Calculated properties

| crystal | system | theory | remark | 0/-1 trap level above the Si₀.₂₅Ge₀.₇₅ valence band edge [eV] |
|---|---|---|---|---|
| interfacial Ge dangling bond (Si₂Ge back-bonds) at SiO₂ on unstrained Si₀.₂₅Ge₀.₇₅(001) | 1.4 Å from interface 1 on the Si₀.₂₅Ge₀.₇₅ side | HSE06 | one site in one model; this method failed its lab check on Si and SiC | 0.51 |